Calculated properties

Calculations on BaSeAsPO8 in Cm with SevenNet-0 (machine-learned potential) yield a formation energy of -1.68 eV per atom.
Calculations on Rb2LiAlF6 (11-20) in P-3m1 (thickness t = 5.9 Å) with HLE16 yield an electron affinity of 1.69 eV.
Calculations on Fr2Zn2Te3 (010) in C2/m (thickness t = 6.7 Å) with DFT-r2SCAN (remark: doubtful: the cell's symmetry or starting geometry may have kept it from a lower structure) yield a calculated band gap of 1.85 eV.
Calculations on AgCu9 (010) in C2/m (thickness t = 5.4 Å) with PET-MAD-S 1.6 (machine-learned potential) yield a surface energy of 1.63 J/m².
Calculations on Ti3GaN (100) in P4/mbm (thickness t = 5.7 Å) with DFT-r2SCAN yield a work function of 2.75 eV.
With DFT-r2SCAN, we obtain for a Si atom occupying a Ga lattice site (8-fold site) in MgNi4Ga3 in R-3m (sublattice concentration 1/12) a substitution energy of -0.24 eV.
With SCAN+rVV10, we obtain for Y2GaSi2 in Immm a density of states within about 0.2 eV of the Fermi level of 0.448 states/eV per atom.
With DFT-PBEsol, we obtain for clinopyroxene MnGeO3 (remark: not the ground state) a net magnetic moment of 1.00 μB per atom.
Calculations on Ti2Co3Ga (10-10) in P-3m1 (thickness t = 7.1 Å) with DFT-PBEsol yield a density of states within about 0.2 eV of the Fermi level of 0.836 states/eV per atom and a largest spin moment on one atom of 0.000 μB.
With DFT-r2SCAN, we obtain for a Se atom occupying a P lattice site (site 2 of 4) in ordered GaP0.5As0.5 in Pm (doped with 25% selenium) a lattice constant a of 6.865 Å, a lattice constant b of 3.990 Å, a lattice constant c of 13.16 Å, a mean distance from the doped site to its 4 nearest neighbours of 2.545 Å and a change in volume per atom of 3.467 %.
With r2SCAN+rVV10, we obtain for Re substituting for Mo (site 2 of 2) in β′-MoO3 in P21/c (1 in 8) a substitution energy of 1.53 eV.
With PBEsol+SOC, we obtain for a Co atom occupying a Ni lattice site (3-fold site) in IrNi2AgO6 in R3 (doped with 12.5% cobalt) a density of states within about 0.4 eV of the Fermi level of 0.764 states/eV per atom, a net spin moment of the cell of 6.529 μB, a largest spin moment on one atom of 1.579 μB and a largest orbital moment on one atom, in size of 0.132 μB.
Calculations on the (100) surface of Cr2B in I4/mcm (7.6 Å film) with DFT-r2SCAN (remark: doubtful) yield a calculated band gap of 0.00 eV. In the lab, bulk Cr2B (tetragonal, I4/mcm) shows a band gap of 0 eV (metallic, no gap).
Calculations on LaFI2 in P63/mmc with rev-vdW-DF2 yield a mean electron effective mass of 1.30 electron masses.
Calculations on BaCaZn in C2/m with SCAN+rVV10 yield a calculated band gap of 0.00 eV.
Calculations on Pd4AgO8 (110) in C2/m (thickness t = 10.4 Å) with r2SCAN+rVV10 (remark: doubtful: it includes the strain energy of another functional's geometry) yield a surface energy of 1.20 J/m².